Computed values

| compound | space group | functional | result | observed |
|---|---|---|---|---|
| ZrSnO₄ | #13 | r²SCANh | volume per atom 12.1 Å3/atom | - |
| RbAgPS₃ (310) surface | #12 | DFT (r2SCAN) | surface energy per unit area 0.19 J m⁻² | - |
| BaMg₂S₃ (010) surface | #71 | DFT (r2SCAN) | E_vac − E_VBM 4.94 eV | - |
| HfPd5 | Cmmm | DFT (r2SCAN) | incompressibility 185 GPa | - |
| zinc blende aluminum phosphide | #216 | Boltzmann equation in r²SCAN+rVV10 | fractional contribution of intermode tunnelling to κph at T = 300 K from the phonon Boltzmann equation in r2SCAN 0.44 %; ratio of maximum to minimum directional lattice thermal conductivity at 300 K from the Boltzmann transport equation with the r2SCAN functional 1.00; smallest principal value of the lattice thermal conductivity tensor at 300 K from the Boltzmann transport equation with r²SCAN 105.92 W/m-K; mean phonon Γ/ω (r2SCAN+vdW, 300 K) 0.3 %; mean κ_lat at T = 300 K obtained by solving the phonon Boltzmann equation with r2SCAN force constants 105.92 W/m-K | thermal conductivity = 92 W/(m K) (sphalerite, 300 K) |
| HfTi₂N₄ | #63 | DFT (r2SCAN) | magnetic moment 0.00 μ_B/atom | - |
| B1 yttrium arsenide | - | DFT (r2SCAN) | r2SCAN electron-phonon resistivity at 300 K in the lowest-resistivity direction, including any SOC correction 38.22 μΩ-cm | - |
| L12 Fe₃Ga | #221 | DFT (r2SCAN) | ratio of the second-largest to the largest principal plasma energy 1; total solar absorptance of a smooth, flat surface 35 %; visible light transmittance of a film 10 nm thick 20 %; −Re(ε)/Im(ε) at a wavelength of 250 nm 0.111; reflectance (250 nm) 38 %; reflectance difference between polarizations at 250 nm 0 points | - |
| cubic PbMn₇O₁₂ | - | DFT (r2SCAN) | incompressibility 208 GPa | - |
| Sc₃SiSe₂ | #164 | r²SCAN+rVV10 | shear modulus 54 GPa; elastic modulus 132 GPa | - |
| DyCu₆O₈Cl | #225 | DFT (r2SCAN) | incompressibility 159 GPa | - |
| Cd4TeSe2S | I-42m | r²SCAN+rVV10 | formation enthalpy -0.68 eV per atom | - |
| Ba5In2Sb6 | Pbam | DFT (r2SCAN) | magnetic moment 0.00 μ_B/atom | - |
| NaCl-type scandium antimonide | - | r²SCAN, intrinsic part, bands filled at 300 K | collinear spin Hall conductivity from r2SCAN with spins parallel to the spin current 0 ħ/e S/cm; spin Hall conductivity (r2SCAN) 86 ħ/e S/cm | - |
| TiTa₂Mo | #71 | r²SCAN+rVV10 | magnetic moment 0.00 μ_B/atom | - |
| Ag₂InGaS₄ | #82 | strained cells' levels (r²SCAN, without spin-orbit coupling) | deformation potential constant E1 for electrons 4.8 eV | - |